Task: estimate the transition-state theory on optB88-vdW//r2SCAN+rVV10 result for the reaction [C8H17O3P]H* + HfCp(NMe2)3 → [C8H17O3P]Hf(C5H5)(NMe2)2* + HNMe2 (HfCp(NMe2)3 = (cyclopentadienyl)tris(dimethylamido)hafnium) at a full inhibitor layer of octylphosphonic acid (bound by OctPO3H2 + OH* → PC8H17O3* + H* + H2O; 5.0 per nm²), less one molecule per cell, on amorphous HfO2 with 6.7 OH per nm² (1.19 nm² cell, gas at 10 Pa) (remark: not checked against measurements; from a constrained structure, not a true saddle; one patch of a glass that a learned potential made; the reference layer relaxed to a lower form; with estimated vibrations).
Answer: Arrhenius activation energy of the reaction from the adsorbed state at 250 °C 5.13 eV, common logarithm of the forward reaction rate coefficient (per second, from the adsorbed state) at 250 °C -41.3 and log10 of the reaction probability per surface collision at 250 °C -50.9

Task: estimate the transition-state theory on r2SCAN+rVV10 result for the reaction [C6H5S]* + HfCl4 → Cl* + [C6H5S]HfCl3* at a full inhibitor layer of benzenethiol (bound by PhSH → C6H5S* + ½ H2; 2.0 per nm²), less one molecule per cell, on bare (110) face of tungsten (1.48 nm² supercell, gas pressure 10 Pa) (remark: not checked against measurements; a higher saddle may lie on the way; the product can fall back, so it assumes a further step that takes 1 s; with estimated vibrations).
Answer: log10 of the site-normalised net rate (s⁻¹) at 150 °C, parallel reactions not considered -9.6, log10 of the site-normalised net rate (s⁻¹) at 250 °C, parallel reactions not considered -7.8 and log10 of the site-normalised net rate (s⁻¹) at 350 °C, parallel reactions not considered -6.5

Q: What does transition-state theory on optB88-vdW//r2SCAN+rVV10 give for the reaction LaCp3 → La(C5H5)2* + C5H5* (LaCp3 = tris(cyclopentadienyl)lanthanum) on clean TiN(100) surface (1.16 nm² supercell, gas pressure 10 Pa) (remark: r2SCAN+rVV10 missed its lab check on sticking probabilities; crowded by its periodic images; the path was followed in a higher electronic state; with estimated vibrations)?
A: The common logarithm of the forward reaction rate coefficient (per second, from the adsorbed state) at 250 °C is 10.4.

Q: What does rev-vdW-DF2//r2SCAN+rVV10 give for the reaction Ru(tmm)(CO)3 → Ru(tmm)(CO)2* + CO (Ru(tmm)(CO)3 = tricarbonyl(trimethylenemethane)ruthenium) on α-cristobalite SiO2(101) with 4.9 single silanols per nm² (1.63 nm² cell) (remark: r2SCAN+rVV10 missed its lab check on barriers; a lower path may exist)?
A: The activation barrier from the adsorbed state is 1.69 eV and the saddle-point energy relative to the isolated reactants is 1.20 eV.